| compound | system | functional | remark | result |
|---|---|---|---|---|
| a-InGaZnO (In:Ga:Zn = 2:1:2) | Zn atom (bonded to 5 O; to 4 O without the defect; 3.04 Å from the defect) at interstitial H (charge -1; as a hydroxyl; nearest metals Ga at 2.5 Å, Ga at 2.6 Å, Zn at 2.7 Å, Zn at 2.7 Å and Zn at 3.0 Å) | HSE06 on r2SCAN geometries | such values missed their lab check; a learned potential made the glass; it may ionize in a larger cell; metals trap two of the electrons, and in HSE06 such forms are almost never as stable as charge +1; includes a lasting rearrangement of the glass | ⁶⁷Zn C_Q -24.4 MHz |
| amorphous InGaZnO4 of low density (5.53 g/cm³) | Zn atom (bonded to 5 O; 3.66 Å from the defect) at an O vacancy (charge +2; the missing O was bonded to 2 In and 1 Zn; nearest metals In at 2.2 Å, In at 2.4 Å, Zn at 2.6 Å, Zn at 3.7 Å and Zn at 3.7 Å) | DFT-r2SCAN | such values missed their lab check; a learned potential made the glass; the sign means little, as η is near 1 | ⁶⁷Zn C_Q 11.2 MHz; quadrupolar asymmetry parameter η_Q 0.96 |
| amorphous ternary oxide containing gallium and zinc in a mole ratio of 1 to 2 | Zn atom (bonded to 4 O; 3.47 Å from the defect) at an O vacancy holding one H (charge -1; as H on metal; the missing O was bonded to 2 Ga and 1 Zn; nearest metals Zn at 1.6 Å, Ga at 1.8 Å, Zn at 3.0 Å, Ga at 3.2 Å and Zn at 3.3 Å) | DFT-r2SCAN | such values missed their lab check; a learned potential made the glass; metals trap two of the electrons, and in HSE06 such forms are almost never as stable as charge +1 | ⁶⁷Zn C_Q 14.0 MHz; quadrupolar asymmetry parameter η_Q 0.82 |
| amorphous ternary oxide containing indium and zinc in a mole ratio of 1 to 3 | Zn atom (bonded to 5 O; 3.76 Å from the defect) at an O vacancy (charge +2; the missing O was bonded to 1 In and 3 Zn; nearest metals Zn at 1.9 Å, In at 2.6 Å, Zn at 2.7 Å, Zn at 2.7 Å and Zn at 3.1 Å) | LAK on r2SCAN geometries | such values missed their lab check; a learned potential made the glass | ⁶⁷Zn C_Q 14.1 MHz |
| a-InGaZnO (In:Ga:Zn = 1:1:2) | Zn atom (bonded to 3 O and 1 H; to 4 O without the defect; 1.88 Å from the defect) at an O vacancy holding one H (charge +1; as H on metal; the missing O was bonded to 1 In, 1 Ga and 2 Zn; nearest metals Zn at 1.9 Å, Ga at 1.9 Å, In at 2.2 Å, Zn at 2.4 Å and In at 3.4 Å) | HSE06 on r2SCAN geometries | such values missed their lab check; a learned potential made the glass | ⁶⁷Zn C_Q 31.1 MHz |
| a-InGaZnO (In:Ga:Zn = 2:2:1) | Zn atom (bonded to 4 O; to 5 O without the defect; 2.71 Å from the defect) at interstitial H (charge -1; as a hydroxyl; nearest metals Ga at 2.4 Å, In at 2.4 Å, Zn at 2.5 Å, Zn at 2.7 Å and In at 3.1 Å) | HSE06 on r2SCAN geometries | such values missed their lab check; a learned potential made the glass; metals trap two of the electrons, and in HSE06 such forms are almost never as stable as charge +1; includes a lasting rearrangement of the glass | ⁶⁷Zn C_Q 17.4 MHz |
| a-InGaZnO (In:Ga:Zn = 2:1:1) | Zn atom (bonded to 4 O at 1.89 to 2.16 Å), defect-free, quenched sample 1 | LAK on r2SCAN geometries | such values missed their lab check; a learned potential made the glass | ⁶⁷Zn C_Q 49.0 MHz |
| a-InGaZnO (In:Ga:Zn = 1:3:2) | Zn atom (bonded to 4 O; to 5 O without the defect; 2.35 Å from the defect) at an O vacancy holding one H (charge +1; as H on metal; the missing O was bonded to 3 Ga and 1 Zn; nearest metals Ga at 1.8 Å, Ga at 2.2 Å, Ga at 2.3 Å, Zn at 2.3 Å and Ga at 2.9 Å) | DFT-r2SCAN | such values missed their lab check; a learned potential made the glass | ⁶⁷Zn C_Q 20.3 MHz; quadrupolar asymmetry parameter η_Q 0.71 |
| a-InGaZnO (In:Ga:Zn = 1:2:1) | Zn atom (bonded to 4 O; to 5 O without the defect; 2.42 Å from the defect) at an O vacancy holding two H (charge 0; as two H on metals; the missing O was bonded to 1 In, 2 Ga and 1 Zn; nearest metals Ga at 1.8 Å, Ga at 2.1 Å, In at 2.1 Å, Zn at 2.6 Å and Zn at 3.6 Å) | HSE06 on r2SCAN geometries | such values missed their lab check; a learned potential made the glass | ⁶⁷Zn C_Q 25.4 MHz |
| amorphous In-Ga-Zn oxide (In:Ga:Zn = 5:1:6) | Zn atom (bonded to 4 O; 2.25 Å from the defect) at an O vacancy (charge +2; the missing O was bonded to 2 In and 2 Zn; nearest metals In at 2.2 Å, Zn at 2.2 Å, Zn at 2.2 Å, In at 2.3 Å and Zn at 3.6 Å) | HSE06 on r2SCAN geometries | such values missed their lab check; a learned potential made the glass; includes a lasting rearrangement of the glass | ⁶⁷Zn C_Q 21.6 MHz |
| amorphous ternary oxide containing indium and zinc in a mole ratio of 1 to 5 | Zn atom (with a share of the trapped electrons; neighbours O at 1.97, 1.98 and 2.00 Å; nearest metal In at 2.80 Å; 4.17 Å from the defect) at interstitial H (charge -1; as a hydroxyl; nearest metals Zn at 2.4 Å, Zn at 2.4 Å, Zn at 2.6 Å, Zn at 2.8 Å and Zn at 2.9 Å) | LAK on r2SCAN geometries | such values missed their lab check; a learned potential made the glass; it may ionize in a larger cell; metals trap two of the electrons, and in HSE06 such forms are almost never as stable as charge +1; includes a lasting rearrangement of the glass | ⁶⁷Zn C_Q 16.3 MHz; quadrupolar asymmetry parameter η_Q 0.63 |
| a-InGaZnO (In:Ga:Zn = 3:1:1) | Zn atom (bonded to 3 O; to 4 O without the defect; 2.63 Å from the defect) at an O vacancy holding one H (charge +1; as H on metal; the missing O was bonded to 2 In and 2 Zn; nearest metals Zn at 2.0 Å, In at 2.1 Å, In at 2.4 Å, Zn at 2.6 Å and Zn at 3.1 Å) | HSE06 on r2SCAN geometries | such values missed their lab check; a learned potential made the glass | ⁶⁷Zn C_Q 52.8 MHz |
| amorphous In-Ga-Zn oxide (In:Ga:Zn = 1:3:6) | Zn atom (bonded to 4 O; 3.79 Å from the defect) at an O vacancy (charge 0; the missing O was bonded to 1 Ga and 2 Zn; nearest metals Ga at 1.5 Å, Zn at 1.6 Å, Zn at 2.6 Å, Ga at 2.9 Å and Zn at 3.7 Å) | DFT-r2SCAN | such values missed their lab check; a learned potential made the glass; includes a lasting rearrangement of the glass; the sign means little, as η is near 1 | ⁶⁷Zn C_Q 38.8 MHz; quadrupolar asymmetry parameter η_Q 0.94 |
| amorphous ternary oxide containing gallium and zinc in a mole ratio of 1 to 5 | Zn atom (bonded to 4 O; 2.74 Å from the defect) at an O vacancy (charge +2; the missing O was bonded to 1 Ga and 2 Zn; nearest metals Zn at 2.3 Å, Zn at 2.6 Å, Zn at 2.7 Å, Zn at 2.7 Å and Ga at 3.1 Å) | LAK on r2SCAN geometries | such values missed their lab check; a learned potential made the glass; includes a lasting rearrangement of the glass | ⁶⁷Zn C_Q 16.2 MHz |
| amorphous ternary oxide containing indium and zinc in a mole ratio of 1 to 2 | Zn atom (bonded to 4 O; 3.58 Å from the defect) at interstitial H (charge -1; as a hydroxyl; nearest metals Zn at 2.5 Å, Zn at 2.5 Å, Zn at 2.6 Å, Zn at 2.6 Å and In at 2.7 Å) | HSE06 on r2SCAN geometries | such values missed their lab check; a learned potential made the glass; it may ionize in a larger cell; metals trap two of the electrons, and in HSE06 such forms are almost never as stable as charge +1 | ⁶⁷Zn C_Q 20.9 MHz |
| amorphous ternary oxide containing gallium and zinc in a mole ratio of 1 to 1 | Zn atom (bonded to 4 O; 3.05 Å from the defect) at interstitial H (charge -1; as H on metal; nearest metals Zn at 1.7 Å, Zn at 1.9 Å, Zn at 2.3 Å, Zn at 2.8 Å and Zn at 3.0 Å) | HSE06 on r2SCAN geometries | such values missed their lab check; a learned potential made the glass; usually not the lowest form at this charge; includes a lasting rearrangement of the glass | ⁶⁷Zn C_Q -33.4 MHz |
| a-InGaZnO (In:Ga:Zn = 3:1:2) | Zn atom (bonded to 4 O; 3.64 Å from the defect) at an O vacancy (charge +2; the missing O was bonded to 1 In, 1 Ga and 2 Zn; nearest metals Zn at 2.0 Å, Zn at 2.3 Å, In at 2.6 Å, Ga at 2.6 Å and In at 3.3 Å) | HSE06 on r2SCAN geometries | such values missed their lab check; a learned potential made the glass | ⁶⁷Zn C_Q -6.3 MHz |
| amorphous In-Ga-Zn oxide (In:Ga:Zn = 1:1:4) | Zn atom (bonded to 4 O and 2 H; to 4 O without the defect; 1.79 Å from the defect) at an O vacancy holding two H (charge 0; as two H on metals; the missing O was bonded to 2 Ga and 1 Zn; nearest metals Zn at 1.9 Å, Ga at 1.9 Å, Ga at 2.1 Å, Ga at 3.0 Å and Ga at 3.1 Å) | HSE06 on r2SCAN geometries | such values missed their lab check; a learned potential made the glass; includes a lasting rearrangement of the glass | ⁶⁷Zn C_Q 11.1 MHz |
| a-InGaZnO (In:Ga:Zn = 2:1:3) | Zn atom (bonded to 5 O; 2.26 Å from the defect) at interstitial H (charge +1; as a hydroxyl; nearest metals Zn at 2.3 Å, Zn at 2.4 Å, Ga at 2.5 Å, In at 2.9 Å and In at 2.9 Å) | HSE06 on r2SCAN geometries | such values missed their lab check; a learned potential made the glass | ⁶⁷Zn C_Q 22.7 MHz |
| a-InGaZnO (In:Ga:Zn = 4:2:3) | Zn atom (bonded to 4 O; 3.60 Å from the defect) at interstitial H (charge -1; as a hydroxyl; nearest metals Ga at 2.4 Å, Zn at 2.5 Å, Ga at 2.8 Å, Ga at 2.9 Å and In at 3.0 Å) | LAK on r2SCAN geometries | such values missed their lab check; a learned potential made the glass; it may ionize in a larger cell; metals trap two of the electrons, and in HSE06 such forms are almost never as stable as charge +1; includes a lasting rearrangement of the glass | ⁶⁷Zn C_Q -13.6 MHz |
| amorphous Ga-Zn oxide (Ga:Zn = 2:1) | Zn atom (bonded to 4 O; 3.32 Å from the defect) at an O vacancy holding one H (charge -1; as H on metal; the missing O was bonded to 3 Ga; nearest metals Ga at 1.8 Å, Ga at 2.4 Å, Ga at 2.5 Å, Ga at 2.6 Å and Zn at 3.0 Å) | HSE06 on r2SCAN geometries | such values missed their lab check; a learned potential made the glass; metals trap two of the electrons, and in HSE06 such forms are almost never as stable as charge +1 | ⁶⁷Zn C_Q 27.5 MHz |
| a-InGaZnO (In:Ga:Zn = 5:1:3) | Zn atom (bonded to 5 O; 2.80 Å from the defect) at interstitial H (charge +1; as a hydroxyl; nearest metals In at 2.5 Å, In at 2.7 Å, Zn at 2.8 Å, In at 2.9 Å and In at 3.0 Å) | DFT-r2SCAN | such values missed their lab check; a learned potential made the glass; the sign means little, as η is near 1 | ⁶⁷Zn C_Q -24.8 MHz; quadrupolar asymmetry parameter η_Q 0.94 |
| amorphous ternary oxide containing indium and zinc in a mole ratio of 2 to 1 | Zn atom (bonded to 4 O; 2.18 Å from the defect) at interstitial H (charge -1; as a hydroxyl; nearest metals Zn at 2.2 Å, In at 2.6 Å, Zn at 2.9 Å, In at 3.1 Å and In at 3.1 Å) | DFT-r2SCAN | such values missed their lab check; a learned potential made the glass; the structure isn't a minimum in HSE06; it may ionize in a larger cell; metals trap two of the electrons, and in HSE06 such forms are almost never as stable as charge +1; includes a lasting rearrangement of the glass | ⁶⁷Zn C_Q 31.1 MHz; quadrupolar asymmetry parameter η_Q 0.54 |
| amorphous ternary oxide containing indium and zinc in a mole ratio of 1 to 1 | Zn atom (bonded to 4 O; 2.75 Å from the defect) at interstitial H (charge -1; as a hydroxyl; nearest metals Zn at 2.5 Å, Zn at 2.5 Å, Zn at 2.6 Å, In at 2.6 Å and In at 2.6 Å) | LAK on r2SCAN geometries | such values missed their lab check; a learned potential made the glass; metals trap two of the electrons, and in HSE06 such forms are almost never as stable as charge +1 | ⁶⁷Zn C_Q 42.4 MHz |